{"formula": "WO3", "sg": "P-421m", "xc": "PBE", "remark": "doubtful: it includes the strain energy of another functional's geometry", "relative total energy (P4/ncc phase taken as zero) [meV/atom]": -6.32}